Calculated properties

When an O atom (bonded to 3 In and 1 Ga; to 2 In and 1 Ga without the defect; 3.04 Å from the defect) at an O vacancy with one H 3.4 Å away (charge -1; as H on metal; the missing O was bonded to 3 In and 1 Zn; the metals nearest to the vacant site are Ga at 1.6 Å, In at 1.7 Å, In at 2.4 Å, Zn at 3.0 Å and In at 3.6 Å) in a-In–Ga–Zn–O with cation ratio In:Ga:Zn = 2:1:1 is calculated with r²SCAN (remark: such values missed their lab check; a learned potential made the glass; metals trap two of the electrons, and in HSE06 such forms are almost never as stable as charge +1), the quadrupole coupling C_Q of ¹⁷O is 4.09 MHz and the field-gradient asymmetry η is 0.70.
We ran DD-PBE0 on oxygen vacancy (V_O) in amorphous indium magnesium zinc oxide with In:Mg:Zn = 3:1:2 (sample of 11 electron-trapping sites, Fermi energy at the conduction band edge) (remark: a learned potential made the glass; not checked against measurements) and found that its share of sites whose stable charge is +2 is 55 % and its share of sites whose stable charge is 0 is 45 %.